DFT results

ScGa2 [Imma] / r²SCAN / colour parameter L* 77 / CIELAB a* -2 / CIE b* -2 / colour coordinate C* (CIELAB) 3
Ca2PdPt3Si4 [P-4m2] / r²SCAN / colour parameter L* 82 / CIELAB a* -4 / CIE b* 12 / colour coordinate C* (CIELAB) 12
double perovskite Sr2CeIrO6 / r²SCAN / colour parameter L* 46 / CIELAB a* 10 / CIE b* -3 / colour coordinate C* (CIELAB) 11
Mg4ZrNb3N8 [R-3m] / r²SCAN / colour parameter L* 50 / CIELAB a* -6 / CIE b* -22 / colour coordinate C* (CIELAB) 23
GdCdSn2 [P4/mmm] / r²SCAN / colour parameter L* 83 / CIELAB a* 0.00 / CIE b* 2 / colour coordinate C* (CIELAB) 2
La3RuI3 [P2_1/m] / r²SCAN+rVV10 / colour parameter L* 58 / CIELAB a* 1 / CIE b* -5 / colour coordinate C* (CIELAB) 6
HfRhPtIn [I-4m2] / r²SCAN / colour parameter L* 79 / CIELAB a* -4 / CIE b* 6 / colour coordinate C* (CIELAB) 8
delafossite CoPdO2 [R-3m] / r²SCAN+U / colour parameter L* 64 / CIELAB a* 4 / CIE b* -6 / colour coordinate C* (CIELAB) 7
V4SiC2As [P-6m2] / r²SCAN / colour parameter L* 78 / CIELAB a* 0.00 / CIE b* 10 / colour coordinate C* (CIELAB) 10
LiScAgIn [F-43m] / r²SCAN / colour parameter L* 74 / CIELAB a* 2 / CIE b* 6 / colour coordinate C* (CIELAB) 7
Ba2Sr2Au3 [I2_13] / r²SCAN / colour parameter L* 87 / CIELAB a* -3 / CIE b* 9 / colour coordinate C* (CIELAB) 9
Ca3Rh2Ga9 [Immm] / r²SCAN / colour parameter L* 80 / CIELAB a* -1 / CIE b* 4 / colour coordinate C* (CIELAB) 4
PaOBrCl [R3m] / r²SCAN+rVV10 / colour parameter L* 40 / CIELAB a* -2 / CIE b* -9 / colour coordinate C* (CIELAB) 9
Sr2Pd4Sn3Sb [P-4m2] / r²SCAN / colour parameter L* 82 / CIELAB a* 0.00 / CIE b* 20 / colour coordinate C* (CIELAB) 20
NiRhCu6 [Amm2] / r²SCAN / colour parameter L* 85 / CIELAB a* 0.00 / CIE b* 3 / colour coordinate C* (CIELAB) 3
HfV4In [F-43m] / r²SCAN / colour parameter L* 80 / CIELAB a* 3 / CIE b* 2 / colour coordinate C* (CIELAB) 4
Ba2Au7Zn [P-4m2] / r²SCAN / colour parameter L* 79 / CIELAB a* 3 / CIE b* 6 / colour coordinate C* (CIELAB) 6
BaMg2GeSi [I4mm] / r²SCAN / colour parameter L* 74 / CIELAB a* 1 / CIE b* -1 / colour coordinate C* (CIELAB) 2
Sc3Ag2Al [P4/mmm] / r²SCAN / colour parameter L* 77 / CIELAB a* 2 / CIE b* 6 / colour coordinate C* (CIELAB) 7
Nb4Rh5Zn [P4/mmm] / r²SCAN / colour parameter L* 83 / CIELAB a* -1 / CIE b* 3 / colour coordinate C* (CIELAB) 4
In3Te4 [C2/m] / r²SCAN+rVV10 / colour parameter L* 69 / CIELAB a* 1 / CIE b* 0.00 / colour coordinate C* (CIELAB) 1
ScVFe4 [F-43m] / r²SCAN / colour parameter L* 82 / CIELAB a* 1 / CIE b* 5 / colour coordinate C* (CIELAB) 5
Sc5Al2As [I4/mcm] / r²SCAN / colour parameter L* 75 / CIELAB a* 3 / CIE b* 4 / colour coordinate C* (CIELAB) 5
Y4Te7 [P-42m] / r²SCAN+rVV10 / colour parameter L* 60 / CIELAB a* 1 / CIE b* -11 / colour coordinate C* (CIELAB) 11
YRuP [Pnma] / r²SCAN / colour parameter L* 71 / CIELAB a* 0.00 / CIE b* -2 / colour coordinate C* (CIELAB) 2
Cu2MgAlS4 [I-42m] / r²SCAN / colour parameter L* 39 / CIELAB a* 1 / CIE b* -10 / colour coordinate C* (CIELAB) 10
Y2AgC [R-3m] / r²SCAN / colour parameter L* 74 / CIELAB a* 1 / CIE b* -3 / colour coordinate C* (CIELAB) 3
Sr3Sc2In9 [Immm] / r²SCAN / colour parameter L* 79 / CIELAB a* 2 / CIE b* 0.00 / colour coordinate C* (CIELAB) 2
Ba4GaI2Br [P2/m] / r²SCAN+rVV10 / colour parameter L* 53 / CIELAB a* 0.00 / CIE b* 8 / colour coordinate C* (CIELAB) 8
Ba4BiP [P4/mmm] / r²SCAN+rVV10 / colour parameter L* 59 / CIELAB a* 1 / CIE b* -9 / colour coordinate C* (CIELAB) 9
FeNiZn2 [P4/mmm] / r²SCAN / colour parameter L* 77 / CIELAB a* 0.00 / CIE b* 4 / colour coordinate C* (CIELAB) 4
Nb2V3Mo3 [Immm] / r²SCAN / colour parameter L* 83 / CIELAB a* -1 / CIE b* 4 / colour coordinate C* (CIELAB) 4